DFT results

| crystal | symmetry | functional | volume [Å³ per atom] |
|---|---|---|---|
| Al1 As1 N1 Tl1 | R3m | PBEsol | 18.5 |